First-principles data

formula & space group & case & functional & remark & result \\
\hline
HfO2 (hafnium dioxide) & No. 29 & complex formed by N substituting for O and Si substituting for Hf, charge +1, at a 3-fold site of O, C1 symmetry, local vibrational mode: the 3rd highest of 3 & RPBE at r2SCAN's lattice & its lab check passed, but had no case like this; may lie within the host's longitudinal optical band & harmonic frequency ω 812 cm^-1 \\
a 4-atom Sn cluster on monolayer MoTe2 & - & lowest heaped or upright form & r2SCAN+rVV10 & - & shortest Sn-Sn bond length in the cluster 2.83 Å; minimum distance to surface Te atoms 3.13 Å; cluster charge by Bader (QTAIM) partitioning 0.17 e; cluster net spin magnetic moment from Hirshfeld analysis 1.4 Bohr magnetons; adhesion energy relative to the free cluster frozen in its supported geometry (positive = bound) 1.26 eV \\
Ga-Zn-O in the amorphous phase (Ga:Zn at. ratio 2:1) & - & O atom (bonded to 3 Ga; 2.80 Å from the defect) at an O vacancy (charge 0; the missing O was bonded to 2 Ga and 1 Zn; nearest metals Ga at 1.4 Å, Ga at 1.5 Å, Zn at 2.1 Å, Zn at 3.1 Å and Ga at 3.1 Å) & LAK on r2SCAN geometries & such values missed their lab check; a learned potential made the glass & ¹⁷O NMR quadrupolar coupling parameter C_Q 5.28 MHz \\
hydroxylated α-cristobalite SiO2(101) (single silanols, 4.9 OH/nm²) & - & band of the bend of CH bonded to two C and Hf (the 6th highest in wavenumber of 7 such; one mode per cell) at the reacting site after the step O-H* + Hf(MeCp)2Me(OMe) → O-Hf(MeCp)Me(OMe)* + MeCpH, cell area 1.6 nm² & rev-vdW-DF2 & such values missed their lab check in r2SCAN+rVV10; the product may have lower forms & harmonic frequency ω 840 cm^-1 \\
HfSiO4 (hafnium(IV) silicate) & No. 141 & complex formed by F substituting for O and Y substituting for Hf, charge +1, spin 1/2, about Cs symmetry, nucleus: Y with 7 O at 2.16 to 2.45 Å and 1 F at 2.30 Å, part of the defect, 2.45 Å from the atom with the most spin & PBEsol on HSE06 geometries & - & spin-up minus spin-down electron count in the atom's Voronoi cell -0.003 electrons \\
a-Ga2O3 & - & O atom (neighbours Ga at 1.79 Å (which has 4 O), Ga at 1.82 Å (5 O)), quenched structure 6, no defects & LAK ΔSCF on r2SCAN geometries & not checked against measurements; a learned potential made the glass & EB(O 1s) − ⟨EB(O 1s, defect-free film)⟩ -0.82 eV \\
4H-carborundum & - & complex formed by F substituting for C and Sc substituting for Si, 4H polytype, charge 0, on the C site with 4 Si at 1.89 Å and the Si site with 4 C at 1.89 to 1.90 Å, atom: Si with 1 F at 1.64 Å and 3 C at 1.83 to 1.84 Å, 1.6 Å from the defect & r2SCAN ΔSCF & such values missed their lab check; the frozen core may make Si's shifts 10 to 20% too large & Si 2p core-level shift relative to the same site in the perfect crystal 0.96 eV; Si 2p core-level binding energy shift relative to the average over Si sites in the perfect crystal 0.94 eV; initial-state contribution to the Si 2p core-level shift relative to the same site in the perfect crystal 0.79 eV; final-state contribution to the Si 2p core-level shift relative to the same site in the perfect crystal 0.17 eV \\
Re substituting for W in amorphous W36Si14N50 & - & site-averaged & r2SCAN & not checked against measurements; a learned potential made the glass; some hops don't start from their lowest state; the electronic state varies in some hops; sites were chosen for an easy hop of the host's atom & activation energy of the vacancy hop relative to that of W itself (difference in barriers minus vacancy binding) 0.41 eV \\
SiClI* → SiI* + Cl* on the Si/Ti-terminated C54-TiSi2(131) surface (lattice parameters a < b < c) & - & - & rev-vdW-DF2 & this method missed its lab check; no saddle was found on the path & barrier along the proposed path, relative to the adsorbed reactant 0.00 eV \\
SiO2 on Si(001) & - & Si dangling bond (backed by three Si, a centre of the Pb family) with added H near the interface, 1.0 Å into the Si from interface 1 & r2SCAN & one site in one model; this method missed its lab check & bond length Si-H (q = 0) 1.495 Å; harmonic wavenumber of the Si-H stretching vibration for charge state 0 2149 cm^-1; fundamental Si-H stretch frequency (anharmonic), charge state 0 2079 cm^-1; harmonic Si–D stretching frequency, charge state 0 1546 cm^-1; anharmonic Si-D stretching frequency, charge state 0 1510 cm^-1 \\
single P atom on a pristine freestanding 1H-WSe2 monolayer & - & - & r2SCAN+rVV10 & r2SCAN+rVV10 missed the one such barrier measured; bonds of the sheet break open & transition-state energy ETS for penetration (isolated-atom reference) 1.67 eV \\
a-InGaZnO (In:Ga:Zn = 4:2:3) & - & In atom (bonded to 5 O; 3.19 Å from the defect) at an O vacancy with one H 2.8 Å away (charge -1; as H on metal; the missing O was bonded to 3 In; the metals nearest to the vacant site are In at 1.9 Å, In at 2.0 Å, In at 2.5 Å, In at 3.1 Å and In at 3.2 Å) & LAK on r2SCAN geometries & such values missed their lab check, which had only other elements; a learned potential made the glass; metals trap two of the electrons, and in HSE06 such forms are almost never as stable as charge +1 & C_Q(¹¹⁵In) 85 MHz \\
pristine β-Si3N4(0001) & - & Cl atom (bonded to Si, and to Si of the surface; Cl-Si 2.22 Å, Cl-surface Si 2.25 Å; one of 2 alike) of intact adsorbed SiHCl3, surface coverage 0.67 nm⁻² & r2SCAN ΔSCF on r2SCAN+rVV10 geometries & its lab check passed, but had no case like this; the surface is metastable, as it has a lower form; at best metastable, as a reacted form is lower & EB(Cl 2p3/2) (adsorbate-free surface E_vac = 0, calibrated to one experimental line) 206.61 eV \\
InGaZnO4 & P2/m & Mg on Zn's site next to W on In's site, Ga and Zn ordered in rows, charge +2, spin 1/2, on the In site with 6 O at a mean 2.19 Å, about C1 symmetry, nucleus: Zn with 4 O at 1.96 to 2.06 Å, 3.57 Å from the atom with the most spin & DD-PBE0 on HSE06 geometries & sensitive to the k-mesh & zinc-67 nuclear quadrupole coupling constant (NQCC) 10.0 MHz; spin-up minus spin-down electron count in the atom's Voronoi cell 0.002 electrons \\
uncovered (100) face of copper & - & surface Cu atom (bonded to 8 Cu, and to O of the adsorbate; 0.1 Å above the adsorbate-free surface's top heavy atom) beside intact adsorbed acetic acid, surface coverage 0.99 nm⁻² & r2SCAN ΔSCF on r2SCAN+rVV10 geometries & - & EB(Cu 2p3/2) (EF = 0, calibrated to one experimental line) 932.38 eV; Cu 2p3/2 core-level shift with respect to the substrate line -0.42 eV; Cu 2p3/2 CLS in the initial-state approximation, relative to the substrate peak -0.54 eV; Cu 2p3/2 core-level shift from the substrate line (final-state part only) 0.12 eV \\
gas-phase dissociative ionization e⁻ + AlMe2(iPr-amd) → AlMe2⁺ + iPr-amd + 2 e⁻ & - & iPr-amd: N,N'-diisopropylacetamidinato & r2SCAN-D4//ωB97X-D3(BJ) & not checked against measurements & thermochemical threshold at 0 K 11.25 eV \\